Calculations on an isolated slab with 8 metal-atom layers built from bulk P42/nmc ZrO2 in the (101) orientation (indexed with a = 3.6 Å, b = 3.6 Å, c = 5.2 Å, 4 × (O → 2 F) per 45 Å² surface cell on each side) with r²SCAN+rVV10 (remark: not checked against measurements; it may have no barrier to the lower form; only metastable) yield a surface stress along the cell's 7.19 Å edge (positive if tensile) of -1.82 N/m, a surface stress perpendicular to the cell's 7.19 Å edge (positive if tensile) of -0.47 N/m and a magnitude of the shear surface stress along the cell's 7.19 Å edge of 0.10 N/m.